DFT results

| Crystal | Symmetry | System | Theory | Result |
|---|---|---|---|---|
| Ti5Si3 | I4/mcm | neutral missing Ti atom (14-fold site), 32-atom cell | r²SCAN | average outward displacement of the defect's nearest neighbors 0.001 Å; maximum change in position of a host atom 0.142 Å |
| MgSiPAs | Cc | (010) facet, 12.4 Å film | SevenNet-l3i5 (machine-learned potential) | surface energy per unit area 0.65 J m-2 |
| BaCaNi4Ge2 | P-6m2 | (11-20) facet, 10.2 Å film | HSE | calculated band gap E_g 0.00 eV |
| Sc5Ru4Rh | P4/mmm | - | PET-MAD-S 1.6 (machine-learned potential) | ΔH_f -0.69 eV per atom |